## cesium sodium scandium chloride double perovskite (space group Fm-3m), +1% biaxial strain in the (001) plane
rSCAN results
calculated band-gap energy: 4.37 eV